Calculated properties

MgIr2Sn2 [P4/nmm]; r2SCAN meta-GGA (remark: doubtful); V/N: 20.4 Å^3/atom
La4IrO7 [C2/m], pressurized to 6 GPa; r2SCAN meta-GGA; V/N: 14.8 Å^3/atom